[PBEsol + Landauer transport] Ta solute at the bcc Mo Σ7 (321)[1̄11] STGB, sitting substitutionally on Mo positions, solute excess counted as 1.08 solute atoms per nm² (remark: the same calculation in r2SCAN missed its lab check on pure metals' clean boundaries; may not be converged): specific resistance added to the clean boundary's = 0.027 fΩ m², specific resistance = 0.765 fΩ m², mean electron reflection probability = 48.6 %, Landauer conductance per area = 0.6345 ×10¹⁵ S/m²
[r2SCAN + Landauer transport] Co substituting for Si at the Σ3 (112)[1-10] symmetric tilt grain boundary in fluorite CoSi2, 0.96 solute atoms per nm² (remark: this method missed its lab check on pure metals' clean boundaries; what a magnetic solute adds depends strongly on the functional; the functionals differ on the solute's moment; may not be converged): specific resistance added to the clean boundary's = 0.070 fΩ m², specific resistance = 1.78 fΩ m², mean electron reflection probability = 59.1 %, Landauer conductance per area = 0.3320 ×10¹⁵ S/m²
[r2SCAN + Landauer transport] Si on the Ni site at the (111) twin boundary in MnP-type NiSi, 0.88 at/nm² of solute (remark: this method missed its lab check on pure metals' clean boundaries; may not be converged): specific resistance added to the clean boundary's = -0.040 fΩ m², specific resistance = 1.52 fΩ m², mean electron reflection probability = 48.2 %, Landauer conductance per area = 0.3173 ×10¹⁵ S/m²
[LAK + Landauer transport] symmetric Σ5 [001] tilt grain boundary on the (310) plane of CsCl-type NiAl containing Mo in place of Ni, 1.29 at/nm² of solute (remark: the same calculation in r2SCAN missed its lab check on pure metals' clean boundaries; may not be converged): specific resistance added to the clean boundary's = 0.297 fΩ m², specific resistance = 0.892 fΩ m², mean electron reflection probability = 47.1 %, Landauer conductance per area = 0.5279 ×10¹⁵ S/m²
[LAK + Landauer transport] Al at the Σ11 (113)[11̄0] symmetric tilt grain boundary in fcc Rh, sitting substitutionally on Rh positions, solute excess counted as 8.35 solute atoms per nm² (remark: the same calculation in r2SCAN missed its lab check on pure metals' clean boundaries; may not be converged): specific resistance added to the clean boundary's = 0.423 fΩ m², specific resistance = 0.609 fΩ m², mean electron reflection probability = 59.2 %, Landauer conductance per area = 0.9715 ×10¹⁵ S/m²
[r2SCAN + Landauer transport] Mg at the Σ5 (210)[001] symmetric tilt grain boundary in fcc Cu, substituting for Cu, 1.17 solute atoms per nm² (remark: this method missed its lab check on pure metals' clean boundaries; may not be converged): specific resistance added to the clean boundary's = 0.011 fΩ m², specific resistance = 0.152 fΩ m², mean electron reflection probability = 15.0 %, Landauer conductance per area = 0.9838 ×10¹⁵ S/m²
[PBEsol + Landauer transport] C54 TiSi₂ (131) twin boundary with C substituting for Si, 2.74 solute atoms per nm², axes named a < b < c (remark: the same calculation in r2SCAN missed its lab check on pure metals' clean boundaries; may not be converged): specific resistance added to the clean boundary's = 0.050 fΩ m², specific resistance = 1.97 fΩ m², mean electron reflection probability = 55.1 %, Landauer conductance per area = 0.2796 ×10¹⁵ S/m²
[LDA + Landauer transport] symmetric Σ5 [001] tilt grain boundary on the (310) plane of CsCl-type RuAl containing Mn in place of Al, 1.18 at/nm² of solute (remark: the same calculation in r2SCAN missed its lab check on pure metals' clean boundaries; what a magnetic solute adds depends strongly on the functional; may not be converged): specific resistance added to the clean boundary's = -0.020 fΩ m², specific resistance = 2.20 fΩ m², mean electron reflection probability = 74.3 %, Landauer conductance per area = 0.3373 ×10¹⁵ S/m²
[PBEsol + Landauer transport] P impurity at the hcp Ru (101̄3)[12̄10] symmetric tilt GB, sitting substitutionally on Ru positions, solute excess counted as 1.5 solute atoms per nm² (remark: the same calculation in r2SCAN missed its lab check on pure metals' clean boundaries; may not be converged): specific resistance added to the clean boundary's = 0.087 fΩ m², specific resistance = 0.407 fΩ m², mean electron reflection probability = 41.6 %, Landauer conductance per area = 1.023 ×10¹⁵ S/m²
[LAK + Landauer transport] Al segregated at the fcc Ir Σ5 (210)[001] symmetric tilt GB, sitting substitutionally on Ir positions, solute excess counted as 3.03 solute atoms per nm² (remark: the same calculation in r2SCAN missed its lab check on pure metals' clean boundaries; may not be converged): specific resistance added to the clean boundary's = 0.353 fΩ m², specific resistance = 0.837 fΩ m², mean electron reflection probability = 62.8 %, Landauer conductance per area = 0.7502 ×10¹⁵ S/m²
[PBEsol + Landauer transport] Σ5 (310) symmetric tilt grain boundary about the [001] axis in L12 Al₃Sc, with Mn substituting for Sc, 0.95 at/nm² of solute (remark: the same calculation in r2SCAN missed its lab check on pure metals' clean boundaries; what a magnetic solute adds depends strongly on the functional; may not be converged): specific resistance added to the clean boundary's = 0.21 fΩ m², specific resistance = 1.97 fΩ m², mean electron reflection probability = 53.4 %, Landauer conductance per area = 0.2709 ×10¹⁵ S/m²
[r2SCAN + Landauer transport] O at the asymmetric 31° grain boundary (-5 -3 4)/(-3 2 1) in θ-CuAl2, lowest-energy solute arrangement identified, 1.81 per nm² (remark: this method missed its lab check on pure metals' clean boundaries): specific resistance added to the clean boundary's = 0.127 fΩ m², specific resistance = 1.13 fΩ m², mean electron reflection probability (incident from the (-5 -3 4) grain) = 52.3 %, mean electron reflection probability (incident from the (-3 2 1) grain) = 50.8 %, Landauer conductance per area = 0.4584 ×10¹⁵ S/m²